Calculated properties

Within r²SCAN, Ca3Zn7Ga4 (C2/m) is found to have a C11 of 131 GPa, a C12 of 26.1 GPa, a C13 of 26.9 GPa, a C22 of 149 GPa, a C23 of 34.8 GPa and a C33 of 126 GPa.